Computed values

Crystal & Space group & Case & Theory & Remark & Result \\
\hline
CuBaH3 & Pm-3m & - & r²SCAN & - & V/N 12.0 A^3/atom \\
Ti2HgSi2N5 & P-3m1 & - & r²SCAN+rVV10 & - & net spin moment 0.00 μB/atom \\
TaTiC2 & R-3m & - & r²SCAN & - & theoretical density 9.86 g cm⁻³; crystal binding energy relative to isolated atoms 7.86 eV/atom; total DOS at the Fermi energy 0.283 per eV per atom \\
SnTl4Te2Se & I4cm & - & r²SCAN & - & theoretical density 8.09 g cm⁻³; decomposition energy (negative if stable) 23 meV per atom; crystal binding energy relative to isolated atoms 2.69 eV/atom \\
ScSn3SbTe3 & Pm-3m & - & r²SCAN+rVV10 & - & V/N 29.6 A^3/atom \\
Rh6MgP4 & P-6m2 & - & r²SCAN+rVV10 & - & photon-energy span of the hyperbolic band 0.00 eV; chroma in the L*a*b* color space 3; CIE L* 73; a* (CIE 1976 L*a*b*) 3; b* value -1; solar absorptivity of a planar surface 49 % \\
Ta8Ni8GeSi7 & Pm & - & r²SCAN & - & V/N 13.3 A^3/atom \\
SnGaAsS & R3m & - & GGA-PBE & - & theoretical density 4.80 g cm⁻³; decomposition energy (negative if stable) 98 meV per atom; crystal binding energy relative to isolated atoms 3.26 eV/atom \\
Ta2CN & R-3m & - & r²SCAN, for the best-conducting or the mean polarisation & above a zero of ε1 at 3.58 eV that is too damped to count & first plasmon energy E_p (best-conducting or mean polarisation) 19.57 eV \\
dolomite-type BaSnB2O6 & - & - & r²SCAN+rVV10 & - & theoretical density 4.86 g cm⁻³; decomposition energy (negative if stable) -5 meV per atom; crystal binding energy relative to isolated atoms 6.20 eV/atom \\
AlInN2 & Pna2_1 & - & r²SCAN & - & static ε_r 10.2 \\
InCoSc2 & P4/mmm & - & GGA-PBEsol & - & V/N 18.2 A^3/atom \\
BiSrLiTe & I4/mmm & - & r²SCAN+rVV10, from the optical spectrum & - & plasma frequency ω_p of the free electrons 3.91 eV \\
Al8CuPt3 & I4/mmm & - & r²SCAN & - & formation energy per atom -0.78 eV/atom \\
K2Mg(SeO3)2 & R-3m & - & r²SCAN & - & formation energy per atom -1.72 eV/atom \\
Zr2ScO5Br & Pmmn & without spin polarization & r²SCAN+D4 & - & theoretical density 5.34 g cm⁻³ \\
tetragonal ZrOS & P4/nmm & - & HSE & - & calculated direct band gap 1.66 eV \\
Zn2GeSiN4 & Pc & element: Ge & a learned potential, harmonic, on a structure that the potential relaxed and DFT didn't & - & frequency of the softest zone-centre optic mode with a machine-learning interatomic potential (negative when imaginary) 141 cm^-1; ω_max(Γ) (MLIP, no LO-TO splitting) 899 cm^-1; lowest phonon frequency at cell-doubling wavevectors from a machine-learning potential (negative if imaginary) 109 cm^-1; wavenumber of the largest imaginary mode from a machine-learned force field (written as negative, 0 if absent) 0 cm^-1; phonon ω_max (MLIP) 993 cm^-1; ⟨ω_ph⟩ (ML potential) 468 cm^-1 \\
Zr5Te4 & I4/m & - & r²SCAN & - & solar absorptivity of a planar surface 50 %; LSPR quality factor −ε′/ε″ (λ = 633 nm) 0.07; R at 633 nm 48 %; daylight transmittance at a film thickness of 10 nm 41 %; reflectivity difference ΔR between polarisations at λ = 633 nm 11 points; E_p,mid/E_p,max of the three principal plasma energies 1 \\
AuKCl3 & I4/m & - & r²SCAN+rVV10 & - & calculated band gap E_g 0.30 eV \\
Bi2TeO6 & P2_1/c & - & HSE & - & calculated band gap E_g 3.04 eV \\
NbLiCs2S4 & P-1 & - & r²SCAN+rVV10 & - & theoretical density 3.37 g cm⁻³; decomposition energy (negative if stable) -10 meV per atom; crystal binding energy relative to isolated atoms 4.26 eV/atom \\
potassium calcium fluoride (KCaF3) & I4/mcm & temperature: 300 & PET-OMAD, anharmonic (SCPH), at 300 K (on a structure that the potential relaxed and DFT didn't) & - & volume at room temperature from SCPH with a machine-learned potential 16.93 A^3/atom \\
CdBiO2I & Cmcm & - & r²SCAN & - & optical dielectric constant 5.92 \\
ZrCuTlS3 & Cmcm & - & r²SCAN & - & ε_∞ (r2SCAN) 9.37 \\
Al2GeI8 & C2/m & - & r²SCAN & - & hole effective mass in the heaviest direction 2.48 m0; density of states effective mass of holes m_dh 3.31 m0; energy separation to the next band at the valence band maximum 0.44 eV; closest approach in energy of the top valence band to the next lower band around the VBM 0.11 eV \\
CuPtAsS2 & Cmc21 & - & HSE & - & calculated direct band gap 1.09 eV \\
LaFrO2 & P6_3/mmc & - & HSE06, of the electrons alone, at long wavelengths & - & optical birefringence 0.068; optical refractive index 1.961 \\
2H-NbLiSe2 & - & - & r²SCAN & - & net spin moment 0.00 μB/atom \\
TaSiSb & P4/nmm & element: Sb & PBEsol, harmonic & - & softest optical mode frequency at q = 0 in GGA-PBEsol (negative if unstable) 89 cm^-1; PBEsol wavenumber of the highest mode at q = 0 with no LO-TO correction 367 cm^-1; minimum phonon wavenumber over wave vectors that double the unit cell (DFT-PBEsol, negative when imaginary) 62 cm^-1; largest imaginary phonon frequency from PBEsol (shown as negative, 0 if none) 0 cm^-1; maximum phonon frequency (PBEsol) 399 cm^-1; average phonon wavenumber in GGA-PBEsol 206 cm^-1 \\
ScIn3Br6 & R-3 & gap: HSE06, wavelength: 589, thickness: 500 & r²SCAN with independent particles and HSE06's gap, at long wavelengths & - & independent-particle refractive index in the long-wavelength limit 2.18; static birefringence Δn (IPA) 0.037 \\
hexagonal antiperovskite BiBa3N & - & - & r²SCAN+rVV10 & - & theoretical density 6.30 g cm⁻³; decomposition energy (negative if stable) -159 meV per atom; crystal binding energy relative to isolated atoms 3.89 eV/atom \\